Sc₄AgCu (P4/mmm)
functional: r2SCAN+D3(BJ)
net magnetic moment μ: 0.48 μB/atom

BaTiO₃ (C2/m), (001) surface plane, 6.0 Å film
functional: DFT-PBEsol
theoretical direct band gap: 3.771 eV
experiment: bulk BaTiO3 (tetragonal, P4mm): smallest direct gap = 3.13 eV (single crystal, 298 K, from k^2 extrapolation, optical absorption edge)

Ag8In (I4/mmm)
functional: mBEEF
remark: doubtful: it includes the strain energy of another functional's geometry
E_form: -0.03 eV atom⁻¹

LaNi₂In (Pmma), Mg_In center, 1 in 8
functional: DFT-PBEsol
near-Fermi-level density of states (DOS, window half-width ≈ 0.4 eV): 0.671 states/eV per atom

PdRh₂PtAg₂ (C2/m)
functional: DFT-r2SCAN
volume per atom: 15.3 Å³/atom

CdZn₃S₃Se (Cm), (010) surface plane, 5.9 Å film
functional: DFT-r2SCAN
surface energy σ: 0.46 J m⁻²

La₂Pd₂In (P4/mbm)
functional: DFT-PBEsol
volume per atom: 23.9 Å³/atom

rutile-type WO₂
functional: DFT-r2SCAN
near-Fermi-level density of states (DOS, window half-width ≈ 0.2 eV): 0.240 states/eV per atom